* Cu2HgSnSTe3 (Cm), +3% uniaxial strain along [010]: PET-OMAD-S (machine-learned potential) volume per atom 27.4 Å3/atom
* Pt2Sn5 (R-3m): DFT (LDA) volume per atom 23.0 Å3/atom